{"formula": "reaction 2 Mo((CH3)3CN)2(N(CH3)2)2(g) + 29/2 (CH3)2NNH2(g) → Mo2N(s) + 36 CH2NH(g) + 17 CH4(g)", "xc": "RPBE//rev-vdW-DF2", "remark": "this method missed its lab check, putting depositions too far uphill", "ΔE_rxn (electronic) [eV]": 6.13, "ΔG_rxn (200 °C, each gas at 1 bar) [eV]": -25.50, "ΔG_rxn (300 °C, each gas at 1 bar) [eV]": -31.29, "ΔG_rxn (400 °C, each gas at 1 bar) [eV]": -37.00}
{"formula": "reaction Zr(CH3O)(MeCp)2(CH3)(g) + 2 SiH4(g) → ZrSi2(s) + MeCpH(g) + cyclo[C(CH2)CHCHCHCH](g) + 1/2 C2H4(g) + HCHO(g) + 5 H2(g)", "case": "MeCpH: 1-methylcyclopentadiene", "xc": "optB88-vdW//rev-vdW-DF2", "remark": "this method missed its lab check, putting depositions too far uphill", "ΔE_rxn (electronic) [eV]": 4.59, "ΔG_rxn (200 °C, each gas at 1 bar) [eV]": 0.71, "ΔG_rxn (300 °C, each gas at 1 bar) [eV]": 0.01, "ΔG_rxn (400 °C, each gas at 1 bar) [eV]": -0.69}
{"formula": "reaction Ti(N(CH3)2)3Cp(g) + 2 SiH3N(CH3)2(g) → TiSi2(s) + CpH(g) + 3 HN(CH3)2(g) + 2 CH3NCH2(g) + 2 H2(g)", "xc": "optB88-vdW//rev-vdW-DF2", "remark": "this method missed its lab check, putting depositions too far uphill", "ΔE_rxn (electronic) [eV]": 3.82, "ΔG_rxn (200 °C, each gas at 1 bar) [eV]": 0.35, "ΔG_rxn (300 °C, each gas at 1 bar) [eV]": -0.33, "ΔG_rxn (400 °C, each gas at 1 bar) [eV]": -1.01}
{"formula": "reaction Ru(C6H6)(chd)(g) + 3 [AlH(CH3)2]2(g) → RuAl6(s) + 2 C6H6(g) + H2(g) + 6 CH3(g) + 6 CH4(g)", "case": "chd: 1,3-cyclohexadiene", "xc": "r²SCAN+rVV10//rev-vdW-DF2", "remark": "this method missed its lab check, putting depositions too far uphill", "ΔE_rxn (electronic) [eV]": 4.31, "ΔG_rxn (200 °C, each gas at 1 bar) [eV]": -2.59, "ΔG_rxn (300 °C, each gas at 1 bar) [eV]": -3.93, "ΔG_rxn (400 °C, each gas at 1 bar) [eV]": -5.25}
{"formula": "reaction Sc(Me-amd)3(g) + SiH2Cl2(g) → ScSi(s) + 3 CH3NC(CH3)NCH2(g) + 3/2 H2(g) + 2 HCl(g)", "case": "Me-amd: N,N'-dimethylacetamidinate", "xc": "rev-vdW-DF2", "remark": "this method missed its lab check, putting depositions too far uphill", "ΔE_rxn (electronic) [eV]": 8.13, "ΔG_rxn (200 °C, each gas at 1 bar) [eV]": 4.56, "ΔG_rxn (300 °C, each gas at 1 bar) [eV]": 3.93, "ΔG_rxn (400 °C, each gas at 1 bar) [eV]": 3.29}
{"formula": "reaction 2 NiCp(NO)(g) + 3 AlI3(g) + 21/2 H2(g) → Ni2Al3(s) + 2 CpH(g) + 2 NH3(g) + 2 H2O(g) + 9 HI(g)", "xc": "RPBE//rev-vdW-DF2", "remark": "this method missed its lab check, putting depositions too far uphill", "ΔE_rxn (electronic) [eV]": -1.14, "ΔG_rxn (200 °C, each gas at 1 bar) [eV]": -0.50, "ΔG_rxn (300 °C, each gas at 1 bar) [eV]": -0.54, "ΔG_rxn (400 °C, each gas at 1 bar) [eV]": -0.56}
{"formula": "the reaction Ru(hfac)2(CO)2(g) + SiH(CH3)3(g) → Ru(s) + SiH3OC(CF3)(CHC(CF3)(O))(g) + Hhfac(g) + 3/2 C2H4(g) + 2 CO(g)", "case": "Hhfac: hexafluoroacetylacetone (enol), hfac: hexafluoroacetylacetonate", "xc": "RPBE//rev-vdW-DF2", "remark": "this method missed its lab check, putting depositions too far uphill", "ΔE_rxn (electronic) [eV]": 4.01, "ΔG_rxn (200 °C, each gas at 1 bar) [eV]": 0.91, "ΔG_rxn (300 °C, each gas at 1 bar) [eV]": 0.33, "ΔG_rxn (400 °C, each gas at 1 bar) [eV]": -0.24}
{"formula": "the reaction WOF4(g) + SiH(CH3)3(g) → W(s) + SiF4(g) + CO(g) + H2(g) + 2 CH4(g)", "xc": "optB88-vdW//rev-vdW-DF2", "remark": "this method missed its lab check, putting depositions too far uphill", "ΔE_rxn (electronic) [eV]": -0.89, "ΔG_rxn (200 °C, each gas at 1 bar) [eV]": -2.76, "ΔG_rxn (300 °C, each gas at 1 bar) [eV]": -3.11, "ΔG_rxn (400 °C, each gas at 1 bar) [eV]": -3.45}
{"formula": "the reaction 7 Al(CH3CH(CH2)CH3)3(g) + ZrBr4(g) → ZrAl3(s) + 4 Al(CH3CH(CH2)CH3)2Br(g) + 13 CH3C(CH2)CH3(g) + 13/2 H2(g)", "xc": "r²SCAN+rVV10//rev-vdW-DF2", "remark": "this method missed its lab check, putting depositions too far uphill", "ΔE_rxn (electronic) [eV]": 8.95, "ΔG_rxn (200 °C, each gas at 1 bar) [eV]": -3.90, "ΔG_rxn (300 °C, each gas at 1 bar) [eV]": -6.19, "ΔG_rxn (400 °C, each gas at 1 bar) [eV]": -8.48}
{"formula": "reaction IrCp(CO)2(g) → Ir(s) + 5/2 C2H2(g) + 2 CO(g)", "xc": "RPBE//rev-vdW-DF2", "remark": "this method missed its lab check, putting depositions too far uphill", "ΔE_rxn (electronic) [eV]": 6.08, "ΔG_rxn (200 °C, each gas at 1 bar) [eV]": 3.13, "ΔG_rxn (300 °C, each gas at 1 bar) [eV]": 2.58, "ΔG_rxn (400 °C, each gas at 1 bar) [eV]": 2.04}
{"formula": "the reaction 4 Pt(s) + Si2H6(g) → 2 Pt2Si(s) + 3 H2(g)", "xc": "optB88-vdW//rev-vdW-DF2", "remark": "not checked against measurements", "ΔE_rxn (electronic) [eV]": -4.35, "ΔG_rxn (200 °C, each gas at 1 bar) [eV]": -5.31, "ΔG_rxn (300 °C, each gas at 1 bar) [eV]": -5.49, "ΔG_rxn (400 °C, each gas at 1 bar) [eV]": -5.67}
{"formula": "the reaction Hf(CH3)2Cp2(g) + 4 SiH3Cl(g) → HfSi(s) + 2 SiCl2(g) + 6 C2H4(g) + SiH4(g)", "xc": "r²SCAN+rVV10//rev-vdW-DF2", "remark": "this method missed its lab check, putting depositions too far uphill", "ΔE_rxn (electronic) [eV]": 4.88, "ΔG_rxn (200 °C, each gas at 1 bar) [eV]": 2.05, "ΔG_rxn (300 °C, each gas at 1 bar) [eV]": 1.40, "ΔG_rxn (400 °C, each gas at 1 bar) [eV]": 0.78}
{"formula": "the reaction Ni(Me-amd)2(g) + 8 O3(g) → Ni(s) + 4 CO2(g) + 4 HCN(g) + 7 H2(g) + 8 O2(g)", "case": "Me-amd: N,N'-dimethylacetamidinate", "xc": "rev-vdW-DF2", "remark": "this method missed its lab check, putting depositions too far uphill", "ΔE_rxn (electronic) [eV]": -19.57, "ΔG_rxn (200 °C, each gas at 1 bar) [eV]": -30.17, "ΔG_rxn (300 °C, each gas at 1 bar) [eV]": -32.06, "ΔG_rxn (400 °C, each gas at 1 bar) [eV]": -33.95}
{"formula": "reaction Co(acac)2(g) + BH3(g) → Co(s) + BH2OC(CH3)(CHC(CH3)(O))(g) + 2 C2H4(g) + CO2(g)", "case": "acac: acetylacetonate", "xc": "optB88-vdW//rev-vdW-DF2", "remark": "this method missed its lab check, putting depositions too far uphill", "ΔE_rxn (electronic) [eV]": -0.98, "ΔG_rxn (200 °C, each gas at 1 bar) [eV]": -2.53, "ΔG_rxn (300 °C, each gas at 1 bar) [eV]": -2.84, "ΔG_rxn (400 °C, each gas at 1 bar) [eV]": -3.14}
{"formula": "the reaction 5 Mo(N(CH3)2)4(g) + 3/2 Si2H6(g) → Mo5Si3(s) + 29/2 HN(CH3)2(g) + 11/2 CH3NCH2(g)", "xc": "RPBE//rev-vdW-DF2", "remark": "this method missed its lab check, putting depositions too far uphill", "ΔE_rxn (electronic) [eV]": -7.89, "ΔG_rxn (200 °C, each gas at 1 bar) [eV]": -17.34, "ΔG_rxn (300 °C, each gas at 1 bar) [eV]": -19.35, "ΔG_rxn (400 °C, each gas at 1 bar) [eV]": -21.34}
{"formula": "reaction Pt(acac)2(g) + 19/2 O2(g) → Pt(s) + 6 CO2(g) + 4 CO(g) + 7 H2O(g)", "case": "acac: acetylacetonate", "xc": "optB88-vdW//rev-vdW-DF2", "remark": "this method missed its lab check, putting depositions too far uphill", "ΔE_rxn (electronic) [eV]": -35.47, "ΔG_rxn (200 °C, each gas at 1 bar) [eV]": -40.18, "ΔG_rxn (300 °C, each gas at 1 bar) [eV]": -41.12, "ΔG_rxn (400 °C, each gas at 1 bar) [eV]": -42.07}
{"formula": "reaction W((CH3)3CN)2(N(CH3)2)2(g) + 3 SiH2Cl2(g) → WSi2(s) + 2 CH3C(CH2)CH3(g) + 2 CH3NCH2(g) + SiCl2(g) + 4 HCl(g) + 2 NH3(g)", "xc": "RPBE//rev-vdW-DF2", "remark": "this method missed its lab check, putting depositions too far uphill", "ΔE_rxn (electronic) [eV]": 4.65, "ΔG_rxn (200 °C, each gas at 1 bar) [eV]": -0.55, "ΔG_rxn (300 °C, each gas at 1 bar) [eV]": -1.57, "ΔG_rxn (400 °C, each gas at 1 bar) [eV]": -2.58}
{"formula": "reaction Cu(P(CH3)3)Cp(g) + 1/2 HCHO(g) → Cu(s) + CpH(g) + P(CH3)3(g) + 1/2 CO(g)", "xc": "RPBE//rev-vdW-DF2", "remark": "this method missed its lab check, putting depositions too far uphill", "ΔE_rxn (electronic) [eV]": -0.19, "ΔG_rxn (200 °C, each gas at 1 bar) [eV]": -0.88, "ΔG_rxn (300 °C, each gas at 1 bar) [eV]": -1.01, "ΔG_rxn (400 °C, each gas at 1 bar) [eV]": -1.13}
{"formula": "reaction Ti(N(CH3)2)3Cp(g) + 11 AlH(CH3)2(g) → TiAl(s) + 10 Al(CH3)3(g) + 3 HCN(g) + 7/2 H2(g)", "xc": "RPBE//rev-vdW-DF2", "remark": "this method missed its lab check, putting depositions too far uphill", "ΔE_rxn (electronic) [eV]": -1.95, "ΔG_rxn (200 °C, each gas at 1 bar) [eV]": -5.29, "ΔG_rxn (300 °C, each gas at 1 bar) [eV]": -5.98, "ΔG_rxn (400 °C, each gas at 1 bar) [eV]": -6.65}
{"formula": "the reaction Co(iPr-dad)2(g) + 4 SiH3Cl(g) → CoSi2(s) + 2 CH3CCH(g) + 2 SiCl2(g) + 3 C2H4(g) + 4 HCN(g) + 10 H2(g)", "case": "iPr-dad: 1,4-diisopropyl-1,4-diazabutadiene", "xc": "RPBE//rev-vdW-DF2", "remark": "this method missed its lab check, putting depositions too far uphill", "ΔE_rxn (electronic) [eV]": 11.70, "ΔG_rxn (200 °C, each gas at 1 bar) [eV]": -1.29, "ΔG_rxn (300 °C, each gas at 1 bar) [eV]": -3.59, "ΔG_rxn (400 °C, each gas at 1 bar) [eV]": -5.91}
{"formula": "reaction Ni(Me-amd)2(g) + 4 AlH3(N(CH3)3)(g) → NiAl3(s) + AlH2(Me-amd)(g) + CH3NC(CH3)NCH2(g) + 4 N(CH3)3(g) + 11/2 H2(g)", "case": "Me-amd: N,N'-dimethylacetamidinate", "xc": "r²SCAN+rVV10//rev-vdW-DF2", "remark": "this method missed its lab check, putting depositions too far uphill", "ΔE_rxn (electronic) [eV]": -1.51, "ΔG_rxn (200 °C, each gas at 1 bar) [eV]": -5.79, "ΔG_rxn (300 °C, each gas at 1 bar) [eV]": -6.59, "ΔG_rxn (400 °C, each gas at 1 bar) [eV]": -7.40}
{"formula": "reaction Cu(hfac)(vtms)(g) + 11/6 [AlH(CH3)2]3(g) → CuAl2(s) + AlH2(hfac)(g) + 5/2 Al(CH3)3(g) + vtms(g) + 7/2 CH4(g)", "case": "hfac: hexafluoroacetylacetonate, vtms: vinyltrimethylsilane, SiC5H12", "xc": "r²SCAN+rVV10//rev-vdW-DF2", "remark": "this method missed its lab check, putting depositions too far uphill", "ΔE_rxn (electronic) [eV]": -1.43, "ΔG_rxn (200 °C, each gas at 1 bar) [eV]": -4.74, "ΔG_rxn (300 °C, each gas at 1 bar) [eV]": -5.42, "ΔG_rxn (400 °C, each gas at 1 bar) [eV]": -6.08}
{"formula": "heterogeneous reaction MoBr4(gas) + 3 SiH3CH3(gas) → MoSi2(solid) + SiBr4(gas) + 3 H2(gas) + 3 CH4(gas)", "xc": "RPBE//rev-vdW-DF2", "remark": "this method missed its lab check, putting depositions too far uphill", "ΔE_rxn (electronic) [eV]": -3.96, "ΔG_rxn (200 °C, each gas at 1 bar) [eV]": -4.99, "ΔG_rxn (300 °C, each gas at 1 bar) [eV]": -5.21, "ΔG_rxn (400 °C, each gas at 1 bar) [eV]": -5.43}
{"formula": "reaction ScSi(s) + SiHCl3(g) → ScCl3(s) + 2 Si(s) + 1/2 H2(g)", "xc": "rev-vdW-DF2", "remark": "not checked against measurements", "ΔE_rxn (electronic) [eV]": -2.81, "ΔG_rxn (200 °C, each gas at 1 bar) [eV]": -2.22, "ΔG_rxn (300 °C, each gas at 1 bar) [eV]": -2.10, "ΔG_rxn (400 °C, each gas at 1 bar) [eV]": -1.99}